Calculated properties

HSE06+SOC run on PtSnTe [#29], hole transport finished: Seebeck coefficient S at T = 300 K and doping concentration 1e+18 cm⁻³ = 372 μV K⁻¹, Seebeck coefficient S at T = 300 K and doping concentration 1e+19 cm⁻³ = 279 μV K⁻¹, Seebeck coefficient S at T = 300 K and doping concentration 1e+20 cm⁻³ = 136 μV K⁻¹, Seebeck coefficient S at T = 300 K and doping concentration 1e+21 cm⁻³ = 55 μV K⁻¹
r2SCAN+SOC run on BaNi2P4 [Immm], holes (remark: The undoped crystal's own electrons and holes change the coefficient by 10 μV/K or more up to 10²¹ per cm³ at 300 K, up to 10²¹ at 600 K and up to 10²¹ at 900 K, and the second set's often at heavier doping and lower temperature too. Those values hang on the overlap, and on giving electrons and holes the same relaxation time. r2SCAN can close a real gap. HSE06 gives these bands no gap) finished: Seebeck coefficient S at T = 300 K and doping concentration 1e+18 cm⁻³ = 6 μV K⁻¹, Seebeck coefficient S at T = 300 K and doping concentration 1e+19 cm⁻³ = 6 μV K⁻¹, Seebeck coefficient S at T = 300 K and doping concentration 1e+20 cm⁻³ = 6 μV K⁻¹, Seebeck coefficient S at T = 300 K and doping concentration 1e+21 cm⁻³ = 6 μV K⁻¹
r2SCAN+SOC run on LuAuSi [P-6m2], electrons (remark: The undoped crystal's own electrons and holes change the coefficient by 10 μV/K or more up to 10²¹ per cm³ at 300 K, up to 10²¹ at 600 K and up to 10²¹ at 900 K, and the second set's often at heavier doping and lower temperature too. Those values hang on the overlap, and on giving electrons and holes the same relaxation time. r2SCAN can close a real gap. HSE06 gives these bands no gap) finished: Seebeck coefficient S at T = 300 K and doping concentration 1e+18 cm⁻³ = -11 μV K⁻¹, Seebeck coefficient S at T = 300 K and doping concentration 1e+19 cm⁻³ = -11 μV K⁻¹, Seebeck coefficient S at T = 300 K and doping concentration 1e+20 cm⁻³ = -12 μV K⁻¹, Seebeck coefficient S at T = 300 K and doping concentration 1e+21 cm⁻³ = -18 μV K⁻¹
HSE06+SOC run on CaAg4F6 [#1], n-type carriers finished: Seebeck coefficient S at T = 300 K and doping concentration 1e+18 cm⁻³ = -420 μV K⁻¹, Seebeck coefficient S at T = 300 K and doping concentration 1e+19 cm⁻³ = -228 μV K⁻¹, Seebeck coefficient S at T = 300 K and doping concentration 1e+20 cm⁻³ = -77 μV K⁻¹
HSE06+SOC run on ScB3O6 [C2], holes finished: Seebeck coefficient S at T = 300 K and doping concentration 1e+18 cm⁻³ = 603 μV K⁻¹, Seebeck coefficient S at T = 300 K and doping concentration 1e+19 cm⁻³ = 405 μV K⁻¹, Seebeck coefficient S at T = 300 K and doping concentration 1e+20 cm⁻³ = 215 μV K⁻¹, Seebeck coefficient S at T = 300 K and doping concentration 1e+21 cm⁻³ = 68 μV K⁻¹
r2SCAN+SOC run on Rb2KInF6 [#225], n-type carriers finished: Seebeck coefficient S at T = 300 K and doping concentration 1e+18 cm⁻³ = -418 μV K⁻¹, Seebeck coefficient S at T = 300 K and doping concentration 1e+19 cm⁻³ = -226 μV K⁻¹, Seebeck coefficient S at T = 300 K and doping concentration 1e+20 cm⁻³ = -75 μV K⁻¹
r2SCAN+SOC run on BaLu2O4 [#227], hole transport finished: Seebeck coefficient S at T = 300 K and doping concentration 1e+18 cm⁻³ = 734 μV K⁻¹, Seebeck coefficient S at T = 300 K and doping concentration 1e+19 cm⁻³ = 536 μV K⁻¹, Seebeck coefficient S at T = 300 K and doping concentration 1e+20 cm⁻³ = 338 μV K⁻¹, Seebeck coefficient S at T = 300 K and doping concentration 1e+21 cm⁻³ = 151 μV K⁻¹
r2SCAN+SOC run on fergusonite YNbO4, hole transport finished: Seebeck coefficient S at T = 300 K and doping concentration 1e+18 cm⁻³ = 622 μV K⁻¹, Seebeck coefficient S at T = 300 K and doping concentration 1e+19 cm⁻³ = 424 μV K⁻¹, Seebeck coefficient S at T = 300 K and doping concentration 1e+20 cm⁻³ = 235 μV K⁻¹, Seebeck coefficient S at T = 300 K and doping concentration 1e+21 cm⁻³ = 99 μV K⁻¹
HSE06+SOC run on Cu2ZrTeSeS [#12], hole transport finished: Seebeck coefficient S at T = 300 K and doping concentration 1e+18 cm⁻³ = 416 μV K⁻¹, Seebeck coefficient S at T = 300 K and doping concentration 1e+19 cm⁻³ = 225 μV K⁻¹, Seebeck coefficient S at T = 300 K and doping concentration 1e+20 cm⁻³ = 65 μV K⁻¹
r2SCAN+SOC run on Sr2ZnTe2F2 [P-4m2], electrons finished: Seebeck coefficient S at T = 300 K and doping concentration 1e+18 cm⁻³ = -335 μV K⁻¹, Seebeck coefficient S at T = 300 K and doping concentration 1e+19 cm⁻³ = -154 μV K⁻¹, Seebeck coefficient S at T = 300 K and doping concentration 1e+20 cm⁻³ = -52 μV K⁻¹, Seebeck coefficient S at T = 300 K and doping concentration 1e+21 cm⁻³ = -68 μV K⁻¹
HSE06+SOC run on La2ZrO5 [#62], hole transport finished: Seebeck coefficient S at T = 300 K and doping concentration 1e+18 cm⁻³ = 694 μV K⁻¹, Seebeck coefficient S at T = 300 K and doping concentration 1e+19 cm⁻³ = 496 μV K⁻¹, Seebeck coefficient S at T = 300 K and doping concentration 1e+20 cm⁻³ = 300 μV K⁻¹, Seebeck coefficient S at T = 300 K and doping concentration 1e+21 cm⁻³ = 111 μV K⁻¹
HSE06+SOC run on LiScP2O7 [#4], n-type carriers finished: Seebeck coefficient S at T = 300 K and doping concentration 1e+18 cm⁻³ = -659 μV K⁻¹, Seebeck coefficient S at T = 300 K and doping concentration 1e+19 cm⁻³ = -461 μV K⁻¹, Seebeck coefficient S at T = 300 K and doping concentration 1e+20 cm⁻³ = -266 μV K⁻¹, Seebeck coefficient S at T = 300 K and doping concentration 1e+21 cm⁻³ = -92 μV K⁻¹
r2SCAN+SOC run on AgIn2AsS2 [I-4m2], electrons (remark: The undoped crystal's own electrons and holes change the coefficient by 10 μV/K or more up to 10¹⁸ per cm³ at 600 K and up to 10¹⁹ at 900 K, and the second set's often at heavier doping and lower temperature too. Those values hang on the gap, and on giving electrons and holes the same relaxation time. r2SCAN usually makes a gap too narrow. HSE06 gives these bands a gap of 0.77 eV) finished: Seebeck coefficient S at T = 300 K and doping concentration 1e+18 cm⁻³ = -163 μV K⁻¹, Seebeck coefficient S at T = 300 K and doping concentration 1e+19 cm⁻³ = -58 μV K⁻¹
r2SCAN+SOC run on K3PdH5 [#127], n-type carriers finished: Seebeck coefficient S at T = 300 K and doping concentration 1e+18 cm⁻³ = -557 μV K⁻¹, Seebeck coefficient S at T = 300 K and doping concentration 1e+19 cm⁻³ = -361 μV K⁻¹, Seebeck coefficient S at T = 300 K and doping concentration 1e+20 cm⁻³ = -183 μV K⁻¹, Seebeck coefficient S at T = 300 K and doping concentration 1e+21 cm⁻³ = -59 μV K⁻¹
r2SCAN+SOC run on CaAl2Ge2 [#164], hole transport (remark: The undoped crystal's own electrons and holes change the coefficient by 10 μV/K or more up to 10²⁰ per cm³ at 300 K, up to 10²⁰ at 600 K and up to 10²⁰ at 900 K, and the second set's often at heavier doping and lower temperature too. Those values, of which some even have their sign reversed, hang on the overlap, and on giving electrons and holes the same relaxation time. r2SCAN can close a real gap. HSE06 gives these bands no gap) finished: Seebeck coefficient S at T = 300 K and doping concentration 1e+18 cm⁻³ = -50 μV K⁻¹, Seebeck coefficient S at T = 300 K and doping concentration 1e+19 cm⁻³ = -48 μV K⁻¹, Seebeck coefficient S at T = 300 K and doping concentration 1e+20 cm⁻³ = -17 μV K⁻¹, Seebeck coefficient S at T = 300 K and doping concentration 1e+21 cm⁻³ = 26 μV K⁻¹
r2SCAN+SOC run on Sm2SCl4 [C2/c], electrons finished: Seebeck coefficient S at T = 300 K and doping concentration 1e+18 cm⁻³ = -671 μV K⁻¹, Seebeck coefficient S at T = 300 K and doping concentration 1e+19 cm⁻³ = -473 μV K⁻¹, Seebeck coefficient S at T = 300 K and doping concentration 1e+20 cm⁻³ = -279 μV K⁻¹, Seebeck coefficient S at T = 300 K and doping concentration 1e+21 cm⁻³ = -111 μV K⁻¹